Calculated properties

Task: estimate the PBE+D3(BJ) result for a sheet of In2SeS (space group P-3m1) (3 layers).
Answer: calculated band gap 0.98 eV